Simulation summary

We ran r2SCAN with HSE06 band edges + a polaron self-interaction correction on copper substituting for aluminum (Cu_Al) in cubic GaAl3P4 (space group #215) (ordered phase of the alloy) (remark: less sure for a partly filled d or f shell; this method missed its lab check) and found that its trap level E_t − E_v (−1/−2) is 1.41 eV and its trap depth E_c − E_t (−1/−2) is 0.90 eV. We ran DD-PBE0 on HSE06 geometries on Sc on Hf's site next to Si on Hf's site in monoclinic HfO2 (space group P21/c) (charge 0, spin 1/2, about C1 symmetry, nucleus: O with 1 Si at 1.73 Å and 1 Hf at 2.21 Å, with the most spin) (remark: a lower, rearranged state exists) and found that its Fermi contact hyperfine coupling a_iso of ¹⁷O is -64.9 MHz, its anisotropic ¹⁷O hyperfine coupling constant b (A∥ = a + 2b) is -83.9 MHz, its ¹⁷O quadrupolar coupling constant C_Q is 8.35 MHz and its net unpaired spin inside the atomic Voronoi polyhedron is 0.514 electrons. We ran r²SCAN on an N DB (backed by 2 Si) near the Si(001)/nitrided SiO2 interface (1.9 Å into the amorphous SiO2 from interface 2, total charge +1, reaction: N-H → bare N + H on a nearby anion) (remark: one path at one site in one model; a carrier stays in the bands, so the reacting atoms have another charge; only H's modes are counted; not checked against measurements) and found that its ΔE_ZPE‡ (forward, H) is -0.129 eV, its change in forward barrier height due to zero-point energy, deuterated is -0.091 eV, its ΔZPE‡_rev (H) is -0.133 eV, its change in reverse barrier height due to zero-point energy, D case is -0.094 eV, its ZPE correction to ΔE_rxn with ordinary hydrogen (protium) is 0.004 eV and its ZPE correction to the reaction energy (D) is 0.003 eV. We ran r2SCAN-D4//ωB97X-D3(BJ) on the gas-phase dissociative ionization e⁻ + LaPhCl2 → LaPhCl + Cl⁺ + 2 e⁻ (remark: not checked against measurements) and found that its 0 K thermochemical limit for the reaction is 18.33 eV. We ran GGA-PBEsol on the band of the bend of NH bonded to Ga and Si (the higher in wavenumber of 2 such; one mode per cell) at the reacting site after the step N-H* + SiMe3(NMe2) → N-SiMe3* + HNMe2 on GaN(10-10) fully covered with Ga–NH2 and N–H groups (one adsorbate per top-layer Ga or N) (1.0 nm² surface cell) (remark: not checked against measurements; another conformer than in r2SCAN+rVV10; the product may have lower forms; rough, from few k-points) and found that its per-cell infrared absorption intensity summed over x and y in the surface plane is 13 km/mol. We ran r2SCAN+rVV10//rev-vdW-DF2 on NH2NH adsorbed on the (211) face of iridium with an existing adlayer of 1.6 EtCp/nm² (supercell area of 1.82 nm²) (remark: the same calculation in rev-vdW-DF2 missed its lab check on clean surfaces) and found that its formation energy referenced to gas-phase NH3 and H2 is 0.28 eV. When an added Sn atom (bonded to 6 O at 2.02 to 2.29 Å; 7.0 Å into the amorphous InGaZn4O7 from the interface) at Sn on Zn's site with added H (charge +3; 6.2 Å into the amorphous InGaZn4O7 from the interface) in a stack of amorphous Al2O3 film on amorphous InGaZn4O7 is calculated with HSE06 ΔSCF (remark: atoms' shifts narrowly missed their lab check; one small model of the interface; includes a wider rearrangement of the stack), the Sn 3d5/2 peak position (binding energy, amorphous InGaZn4O7 VBM at zero, calibrated to one experimental peak) is 484.99 eV. We ran r²SCAN on antimony-doped CdTe (F-43m) with a dopant concentration of 9.0×10²⁰ atoms/cm³ (6.25% of the tellurium replaced) (ordered neutral dopants, r2SCAN+rVV10 lattice parameters of the pristine host, spin-orbit coupling neglected) (remark: the same calculation in HSE06 missed its lab check) and found that its increase in the optical gap ΔE_g,opt is 0.230 eV. When a recoil event initiated on the tellurium sublattice of diantimony tritelluride (Sb2Te3) (tetradymite structure, site with 3 Sb neighbours, 140 atoms, T = 0 K, r2SCAN+rVV10 lattice, knock-on along [-0.48 1 -0.52 -0.01] at 46° to the closest bond direction, path passing 0.2 Å from the Te atom 4.3 Å ahead, one run, E_PKA = 14.3 eV) is calculated with r2SCAN molecular dynamics, the recoil atom displacement after 7.62 fs is 0.35 Å, the recoil atom displacement after 12.51 fs is 0.58 Å, the recoil atom displacement after 17.49 fs is 0.80 Å, the recoil atom displacement after 25.22 fs is 1.14 Å, the recoil atom displacement after 36.23 fs is 1.58 Å and the recoil atom displacement after 54.71 fs is 2.22 Å. When Ir/Au(111) (single adatom, 3% biaxial tensile strain) is calculated with GGA-PBEsol (remark: not checked against measurements; the adatom is metastable, as it's lower once it enters or rearranges the surface; functionals disagree on its spin), the E_d (hopping, easiest direction) is 0.194 eV and the activation energy for adatom exchange with a surface atom is 0.060 eV. We ran RPBE//r2SCAN+rVV10 on the reaction Cl* → Cl(g) (desorption of a radical) at a surface Ga atom on otherwise clean GaSb(110) (a neighbouring Sb bears nothing, 1.58 nm² cell) (remark: not checked against measurements) and found that its desorption energy, ΔE_des is 2.61 eV. We ran r2SCAN molecular dynamics on one impact of a neutral 15 eV Ar atom on non-crystalline SiO2 with F, in reconstructed form (incident along the normal, aimed at a point 0.1 Å from the highest atom, which is F, on a line that passes 0.10 Å from F 0.8 Å above the top and 1.02 Å from Si 0.4 Å below the top, slab at 0 K) (remark: not checked against measurements; a longer run might end differently; one trajectory, not a mean; a learned potential made the glass) and found that its relaxed depth of the remaining Ar relative to the host's highest atom, positive below is 1.5 Å, its distance from the Ar that stays to the nearest F atom (after relaxing) is 3.39 Å, its number of lost slab bonds between the atoms that remain, after relaxing is 1 and its number of bonds created between the surviving slab atoms after relaxation is 2.